Simulation summary

Ru [P6_3/mmc], isolated [2-1-10] nanowire with a diameter of 0.8 nm, made, 10 atoms per repeat by PBEsol on rescaled r2SCAN geometries (remark: functionals differ widely on its moments) -> g(EF), electronic density of states per atom at the Fermi level 1.54 states/(eV atom)
CoSi2(111) (clean, Si-Co-Si termination), etch step HCl(g) → Cl (on 1 Si) + H (on 1 Co and 1 Si) (HCl breaking its H-Cl bond), 1.10 nm² cell by RPBE//r2SCAN+rVV10 (remark: not checked against measurements) -> adsorption energy E_ads prior to reaction, with negative values for exothermic adsorption 0.00 eV, product energy with respect to the separated reactants -0.91 eV
amorphous Al2O3 with 7.2×10¹⁴ OH/cm², reaction [C8H17S]* + MoCl5 → Cl* + [C8H17S]MoCl4 at a full inhibitor layer of 1-octanethiol (bound by OctSH + OH* → C8H17S* + H2O; 4.5 per nm²), 1.11 nm² cell by rev-vdW-DF2//r2SCAN+rVV10 (remark: not checked against measurements; from a constrained structure, not a true saddle; one patch of a glass that a learned potential made; the slab has a lower form; the top may be a constrained point on the way into the layer) -> ETS − E(separated reactants) 0.32 eV
the gas-phase reaction TiH(NEt2)3 → Ti(NEt2)2 + HNEt2 by r2SCAN-D4//PBE0-D3(BJ) (remark: not checked against measurements; the saddle lies below the separated products; the program warned about an electronic state; the products need a change of spin) -> single-step barrier height in enthalpy at 298 K 207.3 kJ/mol